{"formula": "CrPd4Cu", "sg": "P4/mmm", "xc": "r2SCAN meta-GGA", "largest spin moment within a sphere [μB]": 3.11}
{"formula": "Ta5Mo4Fe", "sg": "P4/mmm", "xc": "r2SCAN meta-GGA", "largest spin moment within a sphere [μB]": 1.82}